First-principles data

With DFT-r2SCAN, we obtain for Ni4O3 (space group Pm-3m) a volume of 9.7 Å³/atom.

Calculations on Co5Ni7 (space group Cmmm) with DFT-r2SCAN yield a volume of 10.6 Å³/atom.

Calculations on Nb3Te2Br4 (space group C2/m) with r2SCAN+D4 yield a volume of 26.5 Å³/atom.

Calculations on AlZrF7 (space group P2_1/c) with DFT-r2SCAN yield a volume of 11.6 Å³/atom.

Calculations on RhVO4 (space group Cmcm) with DFT-r2SCAN yield a volume of 12.0 Å³/atom.

Calculations on PdCu3Sb2 (space group P4mm) with DFT-r2SCAN yield a volume of 16.6 Å³/atom.

Calculations on W3C2 (space group P6_3/mmc) with DFT-r2SCAN yield a volume of 11.7 Å³/atom.

Calculations on CdHAsTeO6 (space group P2_1) with vdW-DF-cx yield a volume of 13.1 Å³/atom.